Calculated properties

LaAu2ZnGa2 in P-3m1 / r2SCAN / resistivity times mean free path along worst axis 20.0 ×10⁻¹⁶ Ω m²
Ca2Zn5Si3 in P4mm / r2SCAN / resistivity times mean free path along worst axis 63.1 ×10⁻¹⁶ Ω m²
Ca2FeZnN in P4/mmm / r2SCAN / resistivity times mean free path along worst axis 28.8 ×10⁻¹⁶ Ω m²
LiMnUSe4 in Imma / r2SCAN+rVV10 / resistivity times mean free path along worst axis 136 ×10⁻¹⁶ Ω m² / spin polarisation of current 100 %
BaCa2Mg in P4mm / r2SCAN / resistivity times mean free path along worst axis 34.5 ×10⁻¹⁶ Ω m²
Nb2NiAu in P4/mmm / r2SCAN / resistivity times mean free path along worst axis 14.4 ×10⁻¹⁶ Ω m²
Hf2MnCo6 in Fmmm / r2SCAN / resistivity times mean free path along worst axis 26.8 ×10⁻¹⁶ Ω m² / spin polarisation of current 58 %
HfCuGa in P63mc / r2SCAN / resistivity times mean free path along worst axis 58.2 ×10⁻¹⁶ Ω m²